{"formula": "Pd5CdAs", "sg": "P4/mmm", "case": "under uniaxial strain of -2.25% in the [001] direction, other dimensions fixed", "xc": "MACE-MPA-0 (machine-learned potential)", "energy relative to the unstrained cell [meV/atom]": 5.368, "uniaxial stress, positive in tension [GPa]": -4.696}
{"formula": "CaO (calcium oxide)", "case": "two-dimensional (2D) nanosheet", "xc": "SCAN", "electron affinity [eV]": 1.1}
{"formula": "K3Cl2Br", "sg": "P-3m1", "case": "+2% (0001) biaxial strain", "xc": "GGA-PBEsol", "lowest optical phonon at the zone centre (negative if imaginary) [cm⁻¹]": 83.56}
{"formula": "Co3Pd", "sg": "Imm2", "case": "-3.6% biaxial strain in the (010) plane", "xc": "GGA-PBEsol", "longest distance from Pd to its first shell of neighbours [Å]": 2.568, "strain normal to the (010) plane [%]": 2.275}
{"formula": "SnSi5C6", "sg": "Cm", "case": "-2.4% (001) biaxial strain", "xc": "r²SCAN", "longest distance from Sn to its first shell of neighbours [Å]": 2.117, "strain normal to the (001) plane [%]": 1.128}
{"formula": "MoSeTe", "sg": "P-6m2", "case": "-3% (0001) biaxial strain", "xc": "r2SCAN+D3(BJ)", "remark": "without LO-TO splitting", "top optical phonon [cm-1]": 353}
{"formula": "VS2 (vanadium disulfide)", "case": "two-dimensional (2D) nanosheet, +2.4% equibiaxial in-plane strain", "xc": "r²SCAN", "remark": "doubtful", "net moment [μB/atom]": 0.3}
{"formula": "Ga3P2Sb", "sg": "Imm2", "xc": "GGA-PBE", "energy of formation [eV/atom]": -0.3}